We ran r²SCAN on CdGa4ON4 [R3m, #160] and found that its ε_∞ (r2SCAN) is 5.81.

When CsNaCaI3Br [Pnma, #62] is calculated with r²SCAN, the ε_∞ (r2SCAN) is 3.08.

We ran r²SCAN on Zn4Ta2O9 [P-3c1, #165] and found that its ε_∞ (r2SCAN) is 4.48.

When CuBeSi3As5 [P1, #1] is calculated with r²SCAN, the ε_∞ (r2SCAN) is 12.60.

When PbSeO3 [R3m, #160] is calculated with r²SCAN, the ε_∞ (r2SCAN) is 4.42.

We ran r²SCAN on AgCuHgZnBr6 [P2] and found that its ε_∞ (r2SCAN) is 4.33.

When ZnGaAsS [R3m, #160] is calculated with r²SCAN, the ε_∞ (r2SCAN) is 7.91.

We ran r²SCAN on BiAsO3 [Pna2_1, #33] and found that its ε_∞ (r2SCAN) is 4.88.